DFT results

| formula | theory | interfacial separation [Å] |
|---|---|---|
| Tl(0001) on Na2O(111) (antifluorite structure) | r²SCAN+rVV10 | 2.71 |